Compound; Space group; System; Theory; Electron effective mass [m_0]
Rb3TaTe4; I-43m; under biaxial strain of +3.6% in the (001) plane; hybrid DFT (HSE06); 0.82